Calculated properties

At the r2SCAN+rVV10 level, Sn$_{4}$PTe$_{2}$Se (P2/m) shows an E$_{f}$ of -0.21 eV atom⁻¹.
According to r2SCAN+rVV10, K$_{2}$Tl$_{2}$CdCl$_{6}$ (C2/m) has an E$_{f}$ of -1.64 eV atom⁻¹.
According to r2SCAN, Y$_{5}$Sc$_{4}$Mg (P2/m) has an E$_{f}$ of 0.03 eV atom⁻¹.
According to r2SCAN+U, CuNiPdO$_{4}$ (Imma) has an E$_{f}$ of -0.84 eV atom⁻¹.